- orthorhombic InNbF5 in #74: r²SCAN calculated change in band gap per unit volumetric strain 0.94 eV, calculated hydrostatic deformation potential of the lowest direct gap (dE/d ln V) 0.86 eV, logarithmic volume derivative of the magnetic moment 0.00